DFT results

When trizinc tellurate (Ia-3, cubic) is calculated with DFT (r2SCAN), the crystallographic density D_x is 6.28 g/cm3, the signed distance to the hull of all other phases (positive above) is 44 meV/atom and the E_coh per atom is 3.80 eV per atom. When Nb22Se5S6 (C2/m, monoclinic) is calculated with r2SCAN+rVV10, the crystallographic density D_x is 7.44 g/cm3, the signed distance to the hull of all other phases (positive above) is 51 meV/atom, the E_coh per atom is 6.18 eV per atom and the DOS at E_F is 0.48 per eV per atom. When PtGaTe3Cl (P-3m1) is calculated with r2SCAN+D4, the crystallographic density D_x is 6.58 g/cm3, the signed distance to the hull of all other phases (positive above) is 37 meV/atom and the DOS at E_F is 0.14 per eV per atom. When Na3Lu2In(P2S6)3 (C2) (no spin) is calculated with r2SCAN+rVV10, the crystallographic density D_x is 3.15 g/cm3 and the E_coh per atom is 3.96 eV per atom.